Compound & Symmetry & System & Method & Remark & Defect formation energy [eV] \\
\hline
spinel Co2MgO4 & - & neutral cobalt vacancy (V_{Co}), relative to the pure elements, supercell of 28 atoms & DFT (PBEsol) & doubtful: it includes the strain energy of another functional's geometry & 3.22 \\
Co2CeSi2 & I4/mmm & neutral silicon vacancy (V_{Si}), relative to the pure elements, supercell of 25 atoms & RPBE & doubtful: it includes the strain energy of another functional's geometry & 2.91 \\
Ge3Si2C3 & P3m1 & neutral germanium antisite on the silicon site (Ge_{Si}) (site 1 of 2), relative to the pure elements, supercell of 32 atoms & DFT (PBE) & - & 0.70 \\
MgGeN2 & P3m1 & neutral nitrogen vacancy (V_{N}) (next to 1 Ge), relative to the pure elements, supercell of 36 atoms & MACE-MPA-0 (machine-learned potential) & - & 1.06 \\
TaGe2 & P3212 & neutral interstitial hydrogen atom (H_{i}), 27-atom simulation cell, Ge-rich chemical potentials & DFT (PBE) & doubtful: it includes the strain energy of another functional's geometry & 1.05 \\
TaSi3C4 & P3m1 & neutral silicon vacancy (V_{Si}) (site 2 of 3), relative to the pure elements, supercell of 32 atoms & r2SCAN meta-GGA & doubtful: it includes the strain energy of another functional's geometry & 5.23 \\
Al2GaInN4 & Pm & neutral aluminum antisite on the indium site (Al_{In}), relative to the pure elements, supercell of 32 atoms & DFT (PBE) & doubtful: it includes the strain energy of another functional's geometry & -3.55 \\
B-type Sc2O3 & C2/m & neutral Sc vacancy (site 3 of 3), 45-atom cell, Sc-rich & DFT (PBEsol) & doubtful: it includes the strain energy of another functional's geometry & 12.81 \\
alpha-cristobalite SiO2 & - & neutral interstitial hydrogen atom (H_{i}), 24-atom simulation cell, O-rich chemical potentials & DFT (PBE) & - & 2.45 \\
MoWTaS6 & - & neutral sulfur vacancy (V_{S}) (next to 1 Ta and 2 W) in a sheet, relative to the pure elements, supercell of 27 atoms & r2SCAN meta-GGA & - & 3.38 \\
Os & P63/mmc & neutral interstitial oxygen atom (O_{i}), relative to the pure elements, supercell of 36 atoms & DFT (PBEsol) & doubtful & 2.75 \\
SrCaTi2O6 & I-42m & neutral Ti-on-Ca antisite, 40-atom cell, from the pure elements & MACE-MPA-0 (machine-learned potential) & - & 2.40 \\